{"formula": "SiC", "sg": "F-43m", "case": "scandium on the silicon sublattice at the C-core 30° Shockley partial dislocation, Burgers vector 1/6⟨112⟩, line along ⟨110⟩, glide plane (111), core structure: glide set, with its core atoms paired along the line, one defect per 12.3 Å of line", "xc": "HSE06 on r2SCAN geometries", "remark": "the same calculation in r2SCAN missed its lab check in Si", "binding energy to the dislocation (positive if they attract, Fermi level 0.53 eV above the valence band) [eV]": 1.76, "binding energy to the dislocation (positive if they attract, Fermi level 2.23 eV above the valence band) [eV]": 1.23}
{"formula": "Si", "sg": "Fd-3m", "case": "substitutional Mo on the Si site at the interstitial-type Frank partial dislocation, Burgers vector 1/3⟨111⟩, line along ⟨110⟩, fault plane (111), core structure: 5/7 ring, with every atom fourfold, one defect per 15.4 Å of line", "xc": "DFT-r2SCAN", "remark": "this method missed its lab check", "binding energy to the dislocation (positive if they attract, charge 0) [eV]": 1.47}